Calculated properties

| formula | space group | case | experiment | theory | remark | result |
|---|---|---|---|---|---|---|
| Al$_6$P$_3$AsSb$_2$ | P3m1, trigonal | P$_{\mathrm{As}}^{×}$, 48-atom cell | - | HSE06 hybrid DFT | - | average displacement of first-nearest-neighbor atoms away from the defect site -0.056 Å; maximum host-atom displacement 0.062 Å |
| intermetallic Ti$_2$TaNb$_8$ | C2/m, monoclinic | - | - | DFT (PBEsol) | - | frequency of the lowest Γ-point optical mode (negative values denote imaginary frequencies) 73.72 cm⁻¹ |
| cobalt osmium fluoride CoOsF$_6$ | R$\bar{3}$, rhombohedral | Zn$_{\mathrm{Co}}$, 1 in 4 | - | r²SCAN+rVV10 | - | total spin moment m$_s$ of the cell 17 Bohr magnetons; largest local magnetic moment (spin contribution) 2.703 Bohr magnetons |
| Pd3Ni7 | C2/m | (100) surface, 12.7 Å film | - | HSE03 | - | vacuum work function 4.2 eV |
| intermetallic VCrRuGa (110) surface | F$\bar{4}$3m, cubic | 6.3 Å film | - | DFT (PBEsol) | doubtful | electronic density of states near the Fermi level (within about 0.2 eV) 0.854 states/eV per atom; electron spin polarization in an energy window around E$_F$ 0.74 %; largest local magnetic moment (spin contribution) 2.793 Bohr magnetons |
| titanium aluminum antimonide Ti$_8$AlSb$_2$ | C2/m, monoclinic | - | - | PET-MAD-S 1.6 (machine-learned potential) | - | frequency of the lowest Γ-point optical mode (negative values denote imaginary frequencies) 84.26 cm⁻¹ |
| FeRhS4 | P21/c | neutral S vacancy (next to 2 Fe, 1 Rh and 1 S), 24-atom cell | - | HSE06 hybrid DFT | - | electronic density of states near the Fermi level (within about 0.4 eV) 0.296 states/eV per atom |
| La2NiSb | Pnma | (010) surface, 4.5 Å film | - | r2SCAN meta-GGA | - | vacuum work function 2.8 eV |
| palladium nickel telluride Pd$_2$NiTe$_2$ | Ibam, orthorhombic | (010) surface, 22.5 Å film | - | r²SCAN+rVV10 | - | electronic density of states near the Fermi level (within about 0.2 eV) 0.542 states/eV per atom |
| CdI2-type CaI2 | P-3m1 | sheet, 4 layers | bulk CaI2 (P-3m1): band gap = 6.0 eV | GW (G₀W₀@PBEsol) | - | calculated band gap 6.3 eV |
| In2Al3N5 | I-4m2 | O substituting for N (site 3 of 3), 1 in 25 | - | r2SCAN meta-GGA | - | calculated largest E$_g$ near the Fermi energy 1.656 eV; calculated energy gap between occupied and unoccupied states 0.000 eV |
| hafnium zirconium nitride HfZr$_5$N$_5$ | C2/m, monoclinic | (100) surface, 4.8 Å film | - | HSE06 hybrid DFT | - | vacuum work function 2.9 eV |
| silver tantalum oxide AgTaO$_3$ | P4/mbm, tetragonal | (100) surface, 5.5 Å film | - | DFT-LDA | - | electron affinity (EA) 4.2 eV |
| CuBiS2 | R-3m | - | CuBiS2 (emplectite, Pnma): density = 6.38 g/cm³ (298 K, specific gravity) | HSE06 hybrid DFT | - | lattice constant a 4.196 Å; c lattice constant 21.46 Å; volumetric mass density 5.127 g/cc; mean nearest-neighbour (NN) spacing 2.304 Å; min. internuclear distance 2.132 Å |
| trirutile MgTa$_2$O$_6$ | - | Co$_{\mathrm{Mg}}$, 1 in 4 | - | r²SCAN+rVV10 | - | substitutional energy 4.0 eV |
| lanthanum yttrium antimonide La$_5$YSb$_6$ | C2/m, monoclinic | (010) surface, 13.6 Å film | - | r²SCAN+SOC | doubtful: it includes the strain energy of another functional's geometry | specific surface energy 1.0 J/m2 |